Calculated properties

Compound; Space group; System; Theory; Result
(110) W₂MoB₆ surface; #63; -; DFT-r2SCAN; work function φ 4.26 eV
CsKSb; P63/mmc; -; r²SCAN+rVV10; "elastic shear modulus 11 GPa; E 28 GPa"
Ac3Sb2S2; I213; -; DFT-r2SCAN; "mass per unit volume 7.59 g cm⁻³; decomposition energy (negative if stable) 139 meV/atom; cohesive energy of the solid 4.89 eV atom⁻¹; density of states at the Fermi energy 0.46 per eV per atom"
GeSiB₃₈As₃₈; #143; temperature: 300; DFT-r2SCAN; "proportion of heat-carrying phonon scattering due to four-phonon interactions in an r2SCAN BTE calculation at room temperature 15.1 %; Λ at κ_cum/κ_L = 0.5 (r2SCAN phonon BTE, 300 K) 535.0 nm"
AlMoO₃; #161; temperature: 300, grain: 20; Boltzmann equation in PET-OMat, on a structure that the potential relaxed and DFT didn't; direction-averaged κ_L for 20 nm grains at room temperature from the phonon BTE with an MLIP 4.39 W m⁻¹ K⁻¹
CsB₆As₅; #12; temperature: 300; Boltzmann equation in the hybrid HSE06; "phonon ⟨Γ/ω⟩ at room temperature (HSE06, BTE) 0.90 %; proportion of lattice thermal conductivity due to interband phonon tunnelling at room temperature (Boltzmann transport, HSE06) 3.00 %"
Si₂TeS; #9; -; r²SCAN+rVV10; magnetic moment per atom 0.00 μB/atom
beryllium telluride; #216; -; HSEsol; magnetic moment per atom 0.00 μB/atom